Formula; Space group; System; Theory; Remark; Result
S4SiZr; I41/a; -; LAK; -; electron band mass 0.53 mₑ
Al3Cu2Ni2; I4mm; -; PET-OMat-S (machine-learned potential); -; heat of formation -0.41 eV/atom
PF3 (phosphorus(III) fluoride); Ama2; under biaxial strain of -0.75% in the (100) plane; GW (G₀W₀@r²SCAN); -; computed minimum vertical band gap 10.55 eV
SSb2Te2; Imm2; in the Ga2STe2 lattice; LDA; -; mean density of states in a window of roughly ±0.2 eV centred on E_F 0.492 states/eV per atom
Ba3In2As2P2; Cm; -; HSE06; -; "d_min(Ba–first shell) 3.130 Å; d_max from Ba to its first coordination shell 3.799 Å"
LiMg2Sc2; I4/mmm; under biaxial strain of +3% in the (100) plane; r2SCAN; doubtful: the average over energy may be far from the value at the Fermi level itself, and can even change the other way; mean density of states in a window of roughly ±0.2 eV centred on E_F 0.935 states/eV per atom
Mg2Mn3S2Te3; R3m; -; PBEsol; -; heat of formation -0.42 eV/atom
AlMn2Pd3; P4mm; FM spin arrangement; PBEsol; -; "lattice parameter a 3.195 Å; lattice parameter c 8.414 Å; density ρ 8.817 g/cc; average nearest-neighbour interatomic distance 2.583 Å"
SrCo2Ga2; Fddd; -; HSE06; -; computed E_g 0.26 eV
AlGa6PSb6; Imm2; -; HISS; doubtful; electron band mass 0.20 mₑ
Ag8P2Sb; C2/m; -; LDA; doubtful: it includes the strain energy of another functional's geometry; heat of formation 0.16 eV/atom
MoNbSe2Te2; P3m1; -; LDA; -; mean density of states in a window of roughly ±0.2 eV centred on E_F 0.577 states/eV per atom
AgGaSTe; P3m1; -; rev-vdW-DF2; -; heat of formation -0.01 eV/atom
GaAl3Sb4; P-43m; -; PBEsol; doubtful; static dielectric constant κ 15.0
CoNi5Pd3Pt; Pm; -; PBEsol; -; average nearest-neighbor distance at the 12-coordinate Pd site 2.608 Å
CTe2 (carbon ditelluride); P-3m1; -; rev-vdW-DF2; -; "mean density of states in a window of roughly ±0.2 eV centred on E_F 0.635 states/eV per atom; mean Fermi velocity ⟨v_F⟩ 6.754 10⁵ m/s; E − E(Pa-3) 108.3 meV atom⁻¹"